Calculated properties

| compound | symmetry | case | theory | remark | result |
|---|---|---|---|---|---|
| gas-phase dissociative ionization e⁻ + GaMe2(NEtMe) → GaMe2⁺ + NEtMe + 2 e⁻ | - | - | r2SCAN-D4//ωB97X-D3(BJ) | not checked against measurements | 0 K thermochemical limit for the reaction 9.15 eV |
| methylated a-SiO2 slab modeling SiOCH, bearing 2.8 Si-CH3 groups and 1.4 OH groups per nm² | - | reaction O-H* + MoCl5 → O-MoCl4* + HCl, supercell area 1.45 nm², p_gas = 10 Pa | transition-state theory on r2SCAN+rVV10 | this method missed its lab check on sticking probabilities; one patch of a glass that a learned potential made; the slab may have a lower form | Arrhenius activation energy for reaction from the adsorbed state (250 °C) 0.51 eV; log₁₀ of the Arrhenius prefactor for the surface reaction starting from the adsorbed state, in s⁻¹, at 250 °C 12.4; log10 of the rate constant from the adsorbed state in s⁻¹ at 250 °C 7.5; log10 of the backward rate constant (s⁻¹) at 250 °C 7.1; log10 of the probability of reaction per gas-surface collision at 250 °C -3.3 |
| gaseous B(SH)3 | - | name: tris(sulfanyl)borane | B2GP-PLYP-D3(BJ)//ωB97X-D3(BJ) | not checked against measurements; the ion is at best metastable | EA_adiab -0.15 eV; VDE of the anion 0.90 eV |
| CH3CH2C(O)CCCHCHCH* + O* → CH3CH2C(O)CCCHCHC* + OH* step on the (321) surface of Mo | - | - | rev-vdW-DF2 | - | dTS(C-H), breaking bond 1.58 Å; r(H···O) of the newly forming bond in the transition structure 1.29 Å; abs(ν_imag) at the TS, rigid slab 1613 cm⁻¹; total net Bader charge of the adsorbed species in the TS geometry -3.44 e; zero-point energy correction to the forward activation energy -0.11 eV |
| 4H-silicon carbide | - | F_C-O_i complex, 4H polytype, charge 0, spin 1/2, on the quasi-cubic site of C, about Cs symmetry, nucleus: Si with 4 C at 1.89 to 1.91 Å, 3.15 Å from the atom with the most spin | PBEsol on HSE06 geometries | probably depends on the cell's size | local spin population from Voronoi analysis 0.015 electrons |
| gas-phase dissociative electron attachment e⁻ + MgEtCl → MgEt + Cl⁻ | - | - | PBE0-D3(BJ)//ωB97X-D3(BJ) | not checked against measurements | 0 K thermochemical limit for the reaction 1.20 eV |
| hcp Zr (21-33) twin boundary | - | - | LAK + Landauer transport | the same calculation in r2SCAN missed its lab check; may depend on the cell's size | AR 2.71 fΩ m²; mean electron reflection probability 57.3 %; Landauer conductance per unit area 0.2115 ×10¹⁵ S/m² |
| tetragonal (P42/nmc) Hf0.5Zr0.5O2 co-doped with Y on 6.25% and Ga on 6.25% of the cation sites, with compensating vacancies on 3.12% of the O sites | - | fully relaxed Hf14Zr14Y2Ga2O62 supercell, one special quasi-random structure | DFT (LDA) | not checked against measurements | short lattice constant of the pseudocubic cell 5.026 Å; middle pseudocubic lattice parameter 5.040 Å; longest pseudocubic lattice parameter 5.082 Å |
| non-crystalline Al2O3 with 7.2 surface OH groups per square nanometer | - | bis(ethylcyclopentadienyl)ruthenium adsorbed on a full inhibitor layer of ethanol (bound by EtOH + OH* → C2H5O* + H2O; 5.4 per nm²), less one molecule per cell,, 1.11 nm² surface unit cell | r2SCAN+rVV10 | one patch of a glass that a learned potential made; the slab has a lower form | minimum H(molecule)–Al(surface) distance 2.57 Å; height of the precursor's Ru relative to the undisturbed layer's topmost non-H atom 2.6 Å; adsorbate net charge from Bader analysis 0.00 e |
| H/GaN(0001), with the reaction site excluded from the H coverage | - | reaction NH2* + H* → NH3(g) (recombinative desorption) at two neighbouring top atoms (In-NH2 and Ga-H), 0.75 ML H coverage, 1.05 nm² surface cell | r2SCAN+rVV10 | this method missed its lab check on barriers; the surface rearranged as it relaxed | activation energy Ea 2.04 eV; reverse reaction barrier relative to the adsorbed product state 1.76 eV; Ea,overall incl. desorption (largest energy increase from any state to a later one) 2.18 eV |
| Si-F bond cleavage in Si(SiH3)3-F (cluster model of halogen-etched Si) by aqueous OH⁻ | - | associative pathway, 2 additional explicit waters, etchant concentration 1 mol/L | LC-ωPBE-D3(BJ)/SMD//B3LYP-D4 | this method missed its lab check; no saddle was found, so a constrained structure stands in for it; in ωB97M-V/SMD it lies below a neighboring minimum, so is no barrier from that side | Gibbs free energy of the first transition state (Si-O bond formation and H transfer) relative to the separated reactants at 25 °C 35.9 kJ mol⁻¹ |
| am-InGaZnO4 | - | O atom (bonded to 2 Ga and 1 Zn; 3.32 Å from the defect) at an O vacancy holding one H (charge -1; as H on metal; the missing O was bonded to 2 In and 1 Ga; nearest metals In at 1.9 Å, In at 2.5 Å, Ga at 3.1 Å, Ga at 3.7 Å and Ga at 3.8 Å) | HSE06 on r2SCAN geometries | such values missed their lab check; a learned potential made the glass; it may ionize in a larger cell; metals trap two of the electrons, and in HSE06 such forms are almost never as stable as charge +1; the sign means little, as η is near 1 | C_Q(¹⁷O) 5.18 MHz |
| MgSiO3 in non-crystalline form | - | reaction Mg-O + H2O → Mg-OH + H-O of one molecule with one Mg-O bond, one representative bond of length 1.99 Å between the attacked Mg (bound to 5 O) and the departing O (bound to 1 Si and 2 Mg, at 121° and 145° to the bond) | rev-vdW-DF2 on r2SCAN+rVV10 geometries | the same calculation in r2SCAN+rVV10 missed its lab check on reaction energies; a learned potential made the glass; other bonds change too; the search is unsure in glasses with a metal; the attacked bond doesn't fully break; the product is barely a minimum | energy of reaction from the separated gas molecule and glass, negative when energetically favored 0.62 eV |
| CaF2-type cobalt disilicide | - | diffusion of interstitial oxygen, path: the lowest for long-range travel | DFT-PBEsol | not checked against measurements | E_mig 0.89 eV; activation volume for migration (positive when the barrier increases with pressure) -0.1 Å3; strain derivative of the migration barrier for biaxial strain in the (001) plane (tensile positive), minimum over orientations -11 meV/%; rate of change of the diffusion barrier with equibiaxial tensile strain in the (001) plane, highest value over orientations 25 meV/%; min. dE_m/dε over orientations (uniaxial stress ∥ [100], tensile ε > 0) -14 meV/%; upper limit over orientations of the slope of hopping barrier versus tensile strain, uniaxial loading along [100] 8 meV/% |
| ruthenium | P63/mmc | suspended (0001)-oriented film, 2.99 nm in thickness,, 14 monolayers, 300 K, transport along [1-100] | RPBE on rescaled r2SCAN geometries | not checked against measurements | ballistic conductance per width G/W at -0.2 eV relative to the Fermi level 55.2 G₀/nm; ballistic conductance per width G/W at -0.1 eV relative to the Fermi level 54.6 G₀/nm; ballistic conductance per width G/W at +0.1 eV relative to the Fermi level 57.0 G₀/nm; ballistic conductance per width G/W at +0.2 eV relative to the Fermi level 56.5 G₀/nm |
| La2Rh2In | P4/mbm | r2SCAN structure | DFT-HSE06 | - | ρλ along the a axis at constant λ 30.8 ×10⁻¹⁶ Ω m²; ρ₀λ product along c (constant mean free path approximation) 15.0 ×10⁻¹⁶ Ω m²; resistivity-mean free path product ρλ in the constant-λ approximation (from the orientationally averaged conductivity) 22.9 ×10⁻¹⁶ Ω m² |
| reaction Co(iPr-amd)* → Co(CH3CH(CH2)NC(CH3)NCH(CH3)CH3)* + H* on Al/Co-terminated CoAl(110) | - | iPr-amd: N,N'-diisopropylacetamidinate | r2SCAN+rVV10//rev-vdW-DF2 | the same calculation in rev-vdW-DF2 missed its lab check; the energy of spin polarization is rev-vdW-DF2's; the program warned about an electronic state; the slab's lower magnetic state isn't used | activation barrier relative to the adsorbed reactant 0.76 eV |
| Cl substituting for Ru at the coincidence interface of RuAl(110) with Ti-terminated TiN(111) | - | on the most strongly compressed Ru site, 1.64 nm²/solute, 13:21 matched surface cells, rotated 11.3°, TiN strained by 1.7%/-1.2% | DFT-r2SCAN | not checked against measurements; an idealized interface, with no sites tried inside the TiN | solute segregation energy, referenced to a substitutional site in bulk RuAl (negative values favour segregation) -0.13 eV |
| reaction Al(C2H5)(Cp)* → Al(Cp)* + C2H5* on Al/Sc-terminated Al3Sc(111) | - | - | rev-vdW-DF2 | - | dTS(Al-C), breaking bond 2.64 Å; abs(ν_imag) at the TS, rigid slab 131 cm⁻¹; total net Bader charge of the adsorbed species in the TS geometry -0.79 e; zero-point energy correction to the forward activation energy 0.00 eV |
| polar orthorhombic HfO2 (Pca2₁) with N on 6.25% of anion sites, charge-compensated by vacancies on 3.12% of O sites | - | mechanically free Hf32O58N4 cell, single-domain switching, spacer layers turning polar and polar layers nonpolar | r2SCAN+rVV10 | - | average anion displacement during polarization switching, measured against the cations 0.499 Å; mean effective charge of an anion over its switching displacement -2.01 e |
| reaction Ir(EtCp)(chd)* + O* → Ir(EtCp)* + cyclo[CH(O)CHCH2CH2CHCH]* on Ir(211) | - | chd: 1,3-cyclohexadiene | harmonic transition-state theory on rev-vdW-DF2 | this method missed its lab check on barriers; the path may rise further; the barrier may be too low, as DFT didn't follow the whole path; a much lower path may exist; only an estimate, as no saddle converged | log10 of the forward rate constant in s⁻¹ at 200 °C, per site at unit coverages -14.7; log10 of the forward rate constant in s⁻¹ at 300 °C, per site at unit coverages -9.6; log10 of the forward rate constant in s⁻¹ at 400 °C, per site at unit coverages -6.1; log10 of the backward rate constant in site⁻¹ s⁻¹ at 300 °C and unit coverages -8.4 |
| the reaction 3 Ir(EtCp)(cod)(g) + 5 SiH3CH3(g) → Ir3Si5(s) + 3 cyclo[C(CHCH3)CHCHCHCH](g) + 3 CHCCCH(g) + 17/2 C2H2(g) + 23 H2(g) | - | cod: 1,5-cyclooctadiene | rev-vdW-DF2 | this method missed its lab check, putting depositions too far uphill | reaction energy without zero-point or thermal corrections 36.47 eV; ΔG_rxn (200 °C, each gas at 1 bar) 11.70 eV; ΔG_rxn (300 °C, each gas at 1 bar) 7.49 eV; ΔG_rxn (400 °C, each gas at 1 bar) 3.21 eV |
| β-Si3N4(0001) with 6.0 OH/nm² and 6.0 NH/nm² | - | reaction O-H* + Ru(EtCp)2 → O-Ru(EtCp)* + EtCpH (Ru(EtCp)2 = bis(ethylcyclopentadienyl)ruthenium) at a full inhibitor layer of (dimethylamino)trimethylsilane (bound by SiMe3(NMe2) + H* → SiC3H9* + C2H7N; 2.0 per nm²), less one molecule per cell,, 1.50 nm² surface unit cell | rev-vdW-DF2//r2SCAN+rVV10 | not checked against measurements; from a constrained structure, not a true saddle; the slab has a lower form | ΔE‡ relative to the separated reactants 0.20 eV; activation barrier from the adsorbed state 1.19 eV; ΔE‡ shift of the TS level by the inhibitor (inhibited − uninhibited, best site on each) -0.65 eV |
| B3-type GaN with Y at 4.17% cation-site occupancy | - | fully relaxed Ga46Y2N48 supercell, one special quasi-random structure | DFT-r2SCAN | not checked against measurements | relative energy with respect to the wurtzite phase 20.6 meV per formula unit |